Computed values

Compound; Symmetry; Case; Method; Result
PbSc2B2O7; R32, #155; -2% strain applied along the [0001] axis; r²SCAN; "lattice constant a 5.209 Å; lattice constant c 25.63 Å; density 3.563 g/cm³; mean distance to the nearest neighbour 1.605 Å; shortest distance from Pb to its first shell of neighbours 2.585 Å; longest distance from Pb to its first shell of neighbours 2.585 Å"
ordered MoReS3.5Se0.5; P3m1, #156; -; PBE+D3(BJ); "lattice constant a 3.142 Å; lattice constant c 24.26 Å; density 6.948 g/cm³; mean distance to the nearest neighbour 2.408 Å"
BaFeMn2O6; C2/m, #12; -; PBE+U; "lattice constant a 21.34 Å; lattice constant b 3.986 Å; lattice constant c 5.800 Å; β of the conventional cell 99.00 °"
WCrGe2Si2; Amm2, #38; (100)-plane biaxial strain: -2%; PBE; "lattice constant a 4.604 Å; lattice constant b 4.482 Å; lattice constant c 7.801 Å; density 9.020 g/cm³; mean distance to the nearest neighbour 2.551 Å; shortest distance from W to its first shell of neighbours 2.559 Å"
Rh2CdSn; Fm-3m, #225; under 7.5 GPa; PBEsol; "lattice constant a 6.284 Å; density 11.70 g/cm³; mean distance to the nearest neighbour 2.721 Å; shortest distance from Rh to its first shell of neighbours 2.721 Å; longest distance from Rh to its first shell of neighbours 2.721 Å; change in volume -3.738 %"
PbCdS2; P-6m2, #187; -; r²SCAN+rVV10; "lattice constant a 4.169 Å; lattice constant c 16.60 Å; density 5.100 g/cm³; mean distance to the nearest neighbour 2.579 Å"
ordered Ba0.5Sr0.5TiSe3; P4/mmm, #123; under 4 GPa; PBE; "lattice constant a 4.959 Å; lattice constant c 9.899 Å; density 5.420 g/cm³; mean distance to the nearest neighbour 2.677 Å; shortest distance from Ti to its first shell of neighbours 2.463 Å; longest distance from Ti to its first shell of neighbours 2.486 Å"
ordered Hf0.5Zr0.5S0.75Se1.25; P3m1, #156; (0001)-plane biaxial strain: +3%; PBE+D3(BJ); "lattice constant a 3.795 Å; lattice constant c 23.46 Å; density 5.848 g/cm³; mean distance to the nearest neighbour 2.634 Å; shortest distance from S to its first shell of neighbours 2.564 Å; longest distance from S to its first shell of neighbours 2.574 Å"